Computed values

According to r²SCAN, Al2Ir3Ti (P4/mmm, #123) has a volume per atom of 13.9 Å³ per atom.

According to r²SCAN, defect chalcopyrite In2Se4Zn has an a-axis lattice thermal conductivity at 300 K (r2SCAN, phonon BTE) of 4.79 W/(m K), a κ_lat,b (300 K, BTE, r2SCAN) of 4.79 W/(m K), a κ_L,c(300 K) from DFT (r2SCAN) + phonon BTE of 5.64 W/(m K), a phonon mean-free-path at a normalised accumulated thermal conductivity of 0.5 at 300 K (Peierls–Boltzmann equation, r²SCAN) of 83.1 nm, an isotopically pure average lattice thermal conductivity at 300 K (r2SCAN, BTE) of 5.16 W/(m K) and a four-phonon scattering fraction for heat-carrying modes at 300 K from the Boltzmann transport equation with r2SCAN of 10.0 %.

According to Boltzmann equation in r2SCAN, Cd4MnTe5 (I-4, #82) has a mean relative phonon linewidth at 300 K (r2SCAN) of 2.1 %.

At the Boltzmann equation in r2SCAN+U level, NiO3Te (Pnma, #62) shows a proportion of κ_lat due to intermode phonon tunnelling at 300 K (Boltzmann transport, r²SCAN+U) of 8.14 % and a mean relative phonon linewidth at 300 K (BTE, r2SCAN+U) of 2.51 %.

At the r2SCAN+U level, Sr2CuTeO6 (I4/m) (remark: with a line 82% as strong at 366 cm⁻¹) shows a position of the strongest infrared absorption line of 649 cm-1.

At the r²SCAN level, Co3Sc2Si (P6_3/mmc, #194) shows an elastic shear modulus of 65 GPa and a Young's modulus of elasticity of 169 GPa.

According to Boltzmann equation in r2SCAN+U, NpO6Ti2 (C2/m, #12) (remark: without scattering by spins) has a r2SCAN+U Boltzmann-transport phonon thermal conductivity anisotropy factor (highest/lowest direction) at T = 300 K of 1.51, a κ_lat along the lowest-conductivity axis (T = 300 K, BTE, r²SCAN+U) of 6.28 W/(m K) and an average κ_lat (r2SCAN+U, 300 K) of 7.50 W/(m K).

According to DD-RSH-CAM with spin-orbit coupling, AsNb9O25 (C2, #5) has a theoretical bandgap difference (lowest direct − fundamental, DD-RSH-CAM) of 0.07 eV.